{"compound": "Ba2CaO9SrTa2", "space_group": "No. 164", "method": "MACE-MPA-0+D3(BJ) (machine-learned potential)", "volume [Å³/atom]": 15}